Computed values

We ran transition-state theory on ωB97M-V//r²SCAN+rVV10 on the etch step *Hf + *OH + HCl(g) → *Hf-Cl + H2O(g) (HCl turning OH into H2O) on a-HfO2 surface, OH coverage 6.7 nm⁻² (1.19 nm² cell) (remark: not checked against measurements; a barrierless path may exist; a higher saddle may lie on the way; a lower path may exist; one patch of a glass that a learned potential made; the products lie above the transition state; the saddle covers only a later part of the step) and found that its log10 of the rate of crossing the barrier in s⁻¹ (from the gas at 1 Torr, per free site, 250 °C) is 4.7, its log10 of the rate of crossing the barrier in s⁻¹ (from the gas at 1 Torr, per free site, 600 °C) is 3.4, its log10 of the rate constant of crossing the barrier in s⁻¹ (from the start of the path, 25 °C) is 11.6, its log10 of the rate constant of crossing the barrier in s⁻¹ (from the start of the path, 250 °C) is 11.8 and its log10 of the rate constant of crossing the barrier in s⁻¹ (from the start of the path, 600 °C) is 12.0.

We ran transition-state theory on HSE06-D3(BJ)//r²SCAN+rVV10 on the reaction Si3H8(g) → SiH(SiH3)2* + H* (dissociative adsorption; SiH(SiH3)2 goes to the Ge atom and H to the Sn atom) at the two atoms of one dimer (bare Ge and bare Sn) on otherwise H-terminated Ge(001)-(2×1) (2.56 nm² cell) (remark: r2SCAN+rVV10 missed its lab check on barriers; a lower path may exist) and found that its log10 of the rate of crossing the barrier in s⁻¹ (from the gas at 1 Torr, per free site, 300 °C) is 0.4, its log10 of the rate of crossing the barrier in s⁻¹ (from the gas at 1 Torr, per free site, 400 °C) is 0.5, its log10 of the rate of crossing the barrier in s⁻¹ (from the gas at 1 Torr, per free site, 500 °C) is 0.6, its log10 of the rate constant of crossing the barrier in s⁻¹ (from the adsorbed state, 300 °C) is 5.4, its log10 of the rate constant of crossing the barrier in s⁻¹ (from the adsorbed state, 400 °C) is 6.5 and its log10 of the rate constant of crossing the barrier in s⁻¹ (from the adsorbed state, 500 °C) is 7.3.